DFT results

[DFT-PBEsol] vacancy-compensated Ga-doped Pca2₁ Hf0.5Zr0.5O2, Ga on 6.25% of cation sites and vacancies on 1.56% of O sites, (001) film at 0% biaxial strain, one quasi-random Hf15Zr15Ga2O63 cell, uniform polarization reversal through the tetragonal structure (remark: the same calculation in r2SCAN+rVV10 missed its lab check; real films switch at far lower fields): intrinsic coercive field from the path's steepest slope (forward) = 7.1 MV/cm, intrinsic coercive field from the path's steepest slope (backward) = 4.7 MV/cm
[r2SCAN+rVV10] W_2 on α-cristobalite SiO2(101) with 4.9 F/nm², unreacted with the surface (remark: this method missed its lab check; rests on an intact structure that is metastable against reacting with the surface; the flat form isn't level): energy of the heaped or upright form less the flat-lying form = 0.75 eV
[optB88-vdW//rev-vdW-DF2] the reaction RuH(PF2)2(PF3)* → Ru(PF2)2(PF3)* + H* on Ru(0001) (remark: the same calculation in rev-vdW-DF2 missed its lab check): activation barrier from the adsorbed reactant = 0.18 eV
[r2SCAN-D4//PBE0-D3(BJ)] gas-phase reaction Sc(hfac)3 + H2O → Sc(OH)(hfac)2 + Hhfac, hfac: hexafluoroacetylacetonato (remark: not checked against measurements): reaction enthalpy at 298 K = 94.2 kJ/mol
[DFT-r2SCAN] an extra Mg atom in porous organosilicate glass (SiCOH) with two methyl groups to three Si, charge +2, mean over cells (remark: not checked against measurements; the glass is a bond-switching model): barrier to migrate 10 Å from its lowest site = 1.90 eV
[r2SCAN-D4//ωB97X-D3(BJ)] dissociative electron capture by gaseous MoF5(NH2) to give MoF4(NH2) + F⁻ (remark: not checked against measurements): thermochemical threshold energy at 0 K = 0.34 eV
[rev-vdW-DF2//r2SCAN+rVV10] Si2H6 adsorbed on Ge(100)-(2×1), with one Cl on each dimer atom, coverage 0.78 per nm², reacted: split into SiH3Cl (with Cl from the surface, unbound) and SiH3 (on Ge), 1 Si-Si bond opened (remark: not checked against measurements; other products may be lower): reactive adsorption energy from the gas (negative if exothermic) = -0.93 eV
[DFT-r2SCAN] fcc Rh Σ5 (001) twist grain boundary containing Cl, one solute atom per 0.72 nm² (remark: only its sign was checked against measurements): Rice-Wang change in the work of separation per solute atom (negative if embrittling) (solute at its most stable site on either fracture surface) = -3.73 eV, change in the work of separation per area (solute at its most stable site on either fracture surface) = -0.83 J/m²
[HSE06 on r2SCAN geometries] non-crystalline In-Zn oxide of metal composition In:Zn = 1:5, Zn atom (bonded to 5 O; to 4 O without the defect; 2.44 Å from the defect) at interstitial H (charge +1; as a hydroxyl; nearest metals Zn at 2.4 Å, Zn at 2.4 Å, Zn at 2.4 Å, Zn at 2.5 Å and Zn at 2.5 Å) (remark: such values missed their lab check; a learned potential made the glass): quadrupole coupling C_Q of ⁶⁷Zn = 20.4 MHz
[ωB97X-D3(BJ)] gas-phase oxidative addition of H2 to RhCl3 to form RhH2Cl3 (remark: a ground state's spin is unsure; a species has a lower, rearranged form; the bond is only partly broken in the product): reaction entropy at 298 K and 1 bar = -107.2 J/(mol K), zero-point contribution to the reaction enthalpy = 13.5 kJ/mol
[LAK ΔSCF on r2SCAN geometries] amorphous HfO2 sandwiched between TiN(001) electrodes with 5.2 additional O atoms/nm², O atom (bonded to 1 Ti at 1.89 Å and 2 Hf at 2.06 to 2.26 Å; 1.9 Å into the amorphous HfO2 from the electrode's outer plane) in a stack (remark: atoms' shifts narrowly missed their lab check; one small model of the interface; the stack has a lower, rebuilt form; the shift's zero is unsure by a few tenths of an eV): core-level O 1s binding-energy shift (relative to the mean line 3 to 5.5 Å from the metal in the amorphous HfO2) = 0.08 eV
[RPBE on r2SCAN geometries] W2C (P-31m), Co migration by the interstitial mechanism (remark: not checked against measurements): migration barrier (in all three dimensions) = 1.96 eV, solution energy at the highest saddle (against bulk Co) = 4.57 eV
[CCSD(T)//PBE0-D3(BJ)] the gas-phase reaction RuF6 + SiH4 → RuHF5 + SiH3F (remark: not checked against measurements; a species has a lower, rearranged form): reaction enthalpy at 298 K = -181.8 kJ/mol
[HSE06-D3(BJ)//r2SCAN+rVV10] amorphous WO3 with 4.1 OH per nm² (a model of tungsten's native oxide), inhibitor layer of butylphosphonic acid (bound by BuPO3H2 + OH* → PC4H10O3* + H2O), 1.46 nm² cell (remark: r2SCAN+rVV10 missed its lab check on layers' densities and losses; one more molecule would fit; one patch of a glass that a learned potential made): reaction energy per added molecule (from 0.7 to 1.4 per nm²) = -1.28 eV, reaction energy per added molecule (from 1.4 to 2 per nm²) = -0.73 eV
[HISS] Si2N2O on Si(001), Si dangling bond (backed by three Si, a centre of the Pb family) near the interface, 0.8 Å into the Si from interface 1, total charge +1, reaction: Si-H → bare Si + H in a nearby bond (remark: one path at one site in one model; the same calculation in HSE06 missed its lab check): reverse barrier = 0.98 eV
[ωB97M-V//ωB97X-D3(BJ)] F-loss channel forming IF⁻ in DEA to gaseous IF2 (remark: not checked against measurements): thermochemical threshold energy at 0 K = -0.09 eV